β-Si3N4(10-10) termination carrying 4.5 NH2 + 4.5 NH per nm², Zn atom (bonded to 2 C, and to N of the surface) of intact adsorbed ZnEt2, adsorbate coverage of 0.76 per nm² / HSE06 ΔSCF on r²SCAN+rVV10 geometries (remark: its lab check passed, but had no case like this; its calibration, in a metal, may not carry over) / Zn 2p3/2 core ionization energy (relative to the vacuum level of the surface with no adsorbate, calibrated using one experimental peak): 1025.65 eV
hydrogen-terminated silicon (100) in the 2×1 reconstruction (one H at each end of every dimer), one impact of a neutral 25 eV Kr atom, normal incidence, aimed 0.1 Å from the highest Si atom, on a line passing 0.58 Å from an H 1.4 Å above the top and 0.10 Å from an Si at the top, slab at 0 K, depths below the host's highest atom, negative above it / r²SCAN molecular dynamics (remark: one trajectory, not a mean) / E_kin,proj(t = 1.3 fs): 25.00 eV / E_kin,proj(t = 9.8 fs): 24.88 eV / E_kin,proj(t = 18.5 fs): 24.05 eV / E_kin,proj(t = 26.9 fs): 21.96 eV / E_kin,proj(t = 36.6 fs): 19.08 eV / E_kin,proj(t = 46.7 fs): 11.03 eV
sapphire (alumina), pair made of chlorine on the oxygen site and silicon on the aluminum site, charge +1, spin 1/2, about C1 symmetry, nucleus: O with 3 Al at 1.80 to 1.94 Å, 2.42 Å from the atom with the most spin / HSE06 (remark: this charge is never the stable one) / isotropic part of the ¹⁷O hyperfine tensor: -70.8 MHz / A_dip(¹⁷O) (A∥ = A_iso + 2A_dip): -11.0 MHz / eQV_zz/h at the ¹⁷O nucleus: 2.39 MHz / asymmetry parameter η: 0.76 / Voronoi spin population of the atom: 0.082 electrons / s-orbital spin population in the atom's PAW sphere: 0.008 electrons
the aqueous cleavage of the Si-O bond of Si(OH)3-OSi(OSiH3)3 (a cluster model of SiO2) by H3PO4, 3 further explicit waters, etchant at 1 mol/L, associative path / ωB97M-V/C-PCM//B3LYP-D4 (remark: this method missed its lab check) / ΔG of the reactant complex vs. separated reactants (25 °C): 13.0 kJ/mol / free energy of the Si–O bond-forming transition state TS1 relative to the isolated reactants at 25 °C: 51.1 kJ/mol / Gibbs free energy of the first intermediate (adduct) relative to the separated reactants at 25 °C: 50.7 kJ/mol / ΔG(separated reactants → TS2) at 25 °C (H transfer): 61.7 kJ/mol / free energy of intermediate 2 (an adduct) with respect to the isolated reactants at 25 °C: 62.4 kJ/mol / Gibbs free energy change from the isolated reactants to transition state 3 (silicon–oxygen bond scission) at 25 °C: 62.4 kJ/mol
diamond (carbon), pair made of a boron substitutional and a silicon substitutional, charge +1, C3v symmetry, atom: the defect's B, with 3 C and 1 Si as neighbours / r2SCAN / highest local vibrational mode (LVM) frequency with only this atom allowed to move: 1029 cm-1 / ν̃_E (intermediate-stiffness axis, all other atoms fixed): 1023 cm-1 / Einstein wavenumber along the softest principal axis (all other atoms fixed): 822 cm-1
Cr(CO)3 + C6H6 dissociation channel of the isolated Cr(C6H6)(CO)3 molecule / r²SCAN-D4//ωB97X-D3(BJ) (remark: not checked against measurements; the double hybrid and the other functionals disagree; a ground state's spin is unsure) / BDE(0 K): 3.13 eV
amorphous ternary oxide containing gallium and zinc in a mole ratio of 2 to 1, O atom (neighbours Ga at 1.80 Å (which has 4 O), Zn at 1.88 Å (4 O), Ga at 2.02 Å (5 O)), no defects, quench #1, broadening = 1 eV, energy calibrated to expt. ZnO peak / r²SCAN with a full core hole (remark: not checked against measurements; a learned potential made the glass) / O K-edge σ_abs at peak 1 of 3: 1.21 Mb / σ_abs at O K-edge peak 2 of 3: 0.67 Mb / σ_abs at the 3rd of 3 O K-edge peaks: 0.54 Mb
Mg-substituted InAlP2 (P-4m2, 6.25% of In atoms replaced, dopant density 6.8×10²⁰ cm⁻³), ordered-alloy model, periodic arrangement of neutral dopant atoms, cell size and shape as in the undoped r2SCAN bulk / r2SCAN (remark: not checked against measurements) / average linear lattice strain if the cell were allowed to relax: -0.059 % / eigenstrain along the c axis: 0.326 % / lattice strain perpendicular to the c axis upon cell relaxation: -0.251 % / linear lattice strain per unit dopant concentration: -0.87 Å³ / calculated Eg(strained) − Eg(unstrained) for the dopant-induced lattice strain alone: -0.023 eV
a free-standing (100) film of 6 cation layers cut from antipolar orthorhombic (Pbca) HfO2, indexed on a 10.0 × 5.2 × 5.0 Å cell, with 2 × (O replaced by NH) on each face per 26 Å² cell / r²SCAN on r²SCAN+rVV10 geometries (remark: not checked against measurements; the bare film is only metastable) / ΔE_rxn of the bare slab with NH3, evolving H2O, per O exchanged for NH (negative if exothermic): 0.922 eV
product complex of the gas-phase protolysis ScCp2Cl + HBr → ScCp2Br + HCl, S = 0 / ωB97X-D3(BJ) / Sc–Cl separation for the bond that undergoes scission in the reaction: 2.80 Å / Mayer bond order (MBO) of the Sc–Cl bond cleaved during the reaction: 0.40 / H–Br separation for the bond that undergoes scission in the reaction: 2.13 Å / Mayer bond order (MBO) of the H–Br bond cleaved during the reaction: 0.15 / distance between the Sc and Br atoms that become bonded in the reaction: 2.63 Å / Sc-Br MBO (bond formed on reaction): 0.77
reaction Ti(N(CH3)2)4* + H* → Ti(N(CH3)2)3* + HN(CH3)2* on Si-terminated C54-TiSi2(111) precovered with 13.2 H per nm², in-plane cell area 1.82 nm² / RPBE//rev-vdW-DF2 (remark: the surface itself rearranges; the layer rearranges into a lower form than its reference; the layer has a lower arrangement that the search missed; the search may have missed a lower arrangement of the layer; may include a further rebuilding of the surface) / activation energy relative to the separately adsorbed reactants: 2.02 eV
amorphous SiO2 slab bearing 4.1 OH per square nanometer of surface, band of the antisymmetric Si-O stretch of OH bonded to Si (mixed with the bend of OH bonded to Si; one mode per cell) at the reacting site before the step O-H* + SiMe3Cl → O-SiMe3* + HCl, in-plane cell area of 1.5 nm² / r²SCAN+rVV10 (remark: not checked against measurements; one small patch, and a learned potential made the glass) / surface-normal component of the infrared intensity per cell: 39 km/mol
rutile titanium dioxide [P42/mnm], pair made of magnesium on the titanium site and magnesium on the titanium site, charge -1, spin 1/2, about C1 symmetry, nucleus: O with 3 Ti at 1.91 to 2.05 Å, 2.94 Å from the atom with the most spin / r²SCAN on HSE06 geometries (remark: this charge is never the stable one) / eQV_zz/h at the ¹⁷O nucleus: 1.64 MHz / Voronoi spin population of the atom: 0.036 electrons
zinc-blende ZnSe [F-43m], Li on Zn's site next to a vacancy of Se, charge -1, atom: Se with 3 Zn at 2.41 Å and 1 Li at 2.47 Å, 2.5 Å from the defect / HSE06 ΔSCF on r²SCAN geometries (remark: such values missed their lab check, which had only other elements) / binding-energy shift of the Se 3d photoemission peak from its position in the defect-free material: -0.70 eV
amorphous InGaZnO4 with 6.9 OH groups per square nanometer, reaction O-Hf(NEtMe)3* + H2O → O-Hf(NEtMe)2(OH)* + HNEtMe (co-reactant's ligand exchange; following O-H* + Hf(NEtMe)4 → O-Hf(NEtMe)3* + HNEtMe; the grafted Hf is bonded to two O of the surface), A = 1.16 nm² per surface cell / transition-state theory on RPBE//r²SCAN+rVV10 (remark: r2SCAN+rVV10 missed its lab check on barriers; one patch of a glass that a learned potential made; the reference surface relaxed to a lower form) / log10 of the reaction rate per free site in s⁻¹ from the gas at 1 Torr and 200 °C: -0.6 / log10 of the reaction rate per free site in s⁻¹ from the gas at 1 Torr and 300 °C: -0.1 / log10 of the reaction rate per free site in s⁻¹ from the gas at 1 Torr and 400 °C: 0.3 / log10(k/s⁻¹) from the adsorbed state at 100 °C: 5.9 / log10(k/s⁻¹) from the adsorbed state at 200 °C: 7.3 / log10(k/s⁻¹) from the adsorbed state at 300 °C: 8.3
Ni(CH2CHCH2)Cp adsorbed on Ni/Si-terminated NiSi(010) (axes b < a < c) / rev-vdW-DF2 (remark: this method missed its lab check) / formation energy against Ni(CH2CHCH2)Cp(g): -2.67 eV